Computed values

orthorhombic MgZr₃PdPt₂Al₂ in No. 38, (010) face, top layer a half-occupied layer of MgZrPd, then Al; r²SCAN; work function 3.39 eV